{"formula": "orthorhombic GeSiO4 (100) surface", "sg": "Cmmm, No. 65", "case": "slab thickness = 9.2 Å", "xc": "PBE", "calculated bandgap [eV]": 2.35}
{"formula": "Li3N", "sg": "P6/mmm", "case": "Mn substituting for Li (2-fold site), under +1% of biaxial strain in the (0001) plane, 1 in 24", "measured": "undoped Li3N (P6/mmm): band gap = 2.2 eV (300 K)", "xc": "HSE06", "calculated maximum gap around the Fermi energy [eV]": 0.982, "calculated E_LUMO − E_HOMO [eV]": 0.982, "cell spin magnetic moment [μ_B]": 4, "maximum spin magnetic moment on a single atom [μ_B]": 3.795}
{"formula": "RuIr", "sg": "P4/mmm", "case": "(110) surface, 7.6 Å film", "xc": "PBE", "DOS near EF (about ±0.2 eV) [states/eV per atom]": 1.221}
{"formula": "hexagonal RbFeCl3 (10-10) surface", "sg": "P63/mmc, No. 194", "case": "slab thickness = 12.2 Å", "xc": "r²SCAN", "valence band maximum below the vacuum level [eV]": 3.79}
{"formula": "orthorhombic CdZn2O3 (010) surface", "sg": "Imm2, No. 44", "case": "slab thickness = 20.4 Å", "xc": "PBE", "E_vac − E_CBM [eV]": 5.55}
{"formula": "FeSi-type ruthenium monosilicide", "sg": "P213, No. 198", "measured": "a = 4.703 Å (FeSi type), density = 8.25 g/cm³ (FeSi type)", "xc": "PBE", "a [Å]": 4.736, "mass per unit volume [g/cm^3]": 8.077, "nearest-neighbor distance averaged over all atoms [Å]": 2.393, "shortest interatomic distance d_min [Å]": 2.393}
{"formula": "triclinic HfGeSi2N4O2", "sg": "P1, No. 1", "xc": "PBE", "remark": "doubtful: it includes the strain energy of another functional's geometry", "energy relative to the composition-weighted average of GeSiN2O and HfSiN2O in their Cc forms [meV/atom]": 32.76}
{"formula": "tetragonal Na2TaNbO6", "sg": "P4/m, No. 83", "xc": "mBJ", "remark": "doubtful", "conduction-band effective mass [m_e]": 0.58}
{"formula": "Ba3HfTi2O9", "sg": "Cmm2", "case": "P substituting for O (next to 2 Hf), 1 in 18", "xc": "r2SCAN+D3(BJ)-ATM", "remark": "doubtful: it includes the strain energy of another functional's geometry", "substitutional energy [eV]": 8.26}
{"formula": "tetragonal MgZnO2", "sg": "P4/mmm, No. 123", "case": "lanthanum substitutional on magnesium, 1 out of 8", "xc": "r²SCAN", "a [Å]": 3.082, "length of lattice vector c [Å]": 4.342, "average distance from the dopant site to its 6 nearest neighbors [Å]": 2.345, "per-atom volume change ΔV/V0 [%]": 8.281}
{"formula": "monoclinic GeSi3O8", "sg": "P2/m, No. 10", "case": "neutral missing silicon atom (site 1 of 2), 48 atoms per supercell", "xc": "PW91", "remark": "doubtful: the moment doesn't fit the electron count, so bands are partly filled on this k-mesh", "cell spin magnetic moment [μ_B]": 3.05, "maximum spin magnetic moment on a single atom [μ_B]": 0.416}
{"formula": "trigonal TiCoSi", "sg": "P31m, No. 157", "case": "arsenic substitutional on silicon (next to 3 Co and 6 Ti), 1 out of 9", "xc": "PBE", "substitutional energy [eV]": -0.03}
{"formula": "cubic TiAg3", "sg": "Pm-3m, No. 221", "case": "hafnium substitutional on titanium, Hf doping level: 25%", "xc": "PBEsol", "a [Å]": 4.101, "average distance from the dopant site to its 12 nearest neighbors [Å]": 2.907}
{"formula": "M'-type yttrium orthotantalate (010) surface", "case": "slab thickness = 5.5 Å", "xc": "r²SCAN", "valence band maximum below the vacuum level [eV]": 7.99}
{"formula": "monoclinic KLaSiS4", "sg": "P21/m, No. 11", "case": "chlorine substitutional on sulfur (site 3 of 3), Cl doping level: 6.25%", "xc": "r²SCAN", "a [Å]": 6.676, "b-axis length [Å]": 6.629, "length of lattice vector c [Å]": 8.644, "mean dopant–nearest-neighbour distance [Å]": 2.262, "per-atom volume change ΔV/V0 [%]": 0.547}
{"formula": "orthorhombic InGa2As3 (010) surface", "sg": "Cmc21, No. 36", "case": "slab thickness = 3.5 Å", "xc": "PBEsol", "γ_surf [J/m^2]": 0.47}
{"formula": "HfO2", "sg": "Pca21", "case": "(100) surface, 7.8 Å film", "measured": "HfO2 (phase not stated): electron affinity = 2.5 eV", "xc": "PBEsol", "E_vac − E_CBM [eV]": 3.10}
{"formula": "rhombohedral Pb2SSe (11-20) surface", "sg": "R-3m, No. 166", "case": "slab thickness = 4.3 Å", "xc": "PBE", "E_vac − E_CBM [eV]": 3.16}
{"formula": "Heusler LiPd2Ga", "sg": "Fm-3m", "xc": "LDA", "DOS near EF (about ±0.2 eV) [states/eV per atom]": 0.430, "⟨vF⟩ [10⁵ m/s]": 6.554}
{"formula": "trigonal HgCd2S2Se (11-20) surface", "sg": "P3m1, No. 156", "case": "slab thickness = 4.2 Å", "xc": "PBE+D3(BJ)", "E_vac − E_CBM [eV]": 3.94}
{"formula": "ZrTiSi2", "sg": "Pmc21", "case": "(010) surface, 15.5 Å film", "xc": "PBEsol", "work function Φ [eV]": 3.80}
{"formula": "FeCo", "case": "slab cut parallel to the (110) plane, with a thickness of about 10 Å", "xc": "r²SCAN", "DOS near EF (about ±0.2 eV) [states/eV per atom]": 0.416, "spin polarization P close to the Fermi level [%]": -40.01, "maximum spin magnetic moment on a single atom [μ_B]": 3.070}
{"formula": "AuCdSn2", "sg": "P-3m1", "case": "(10-10) surface, 11.7 Å film", "xc": "PBE", "work function Φ [eV]": 4.03}
{"formula": "orthorhombic Hf2V2TiN5", "sg": "Immm, No. 71", "xc": "PBEsol", "enthalpy of formation [eV atom⁻¹]": -1.53}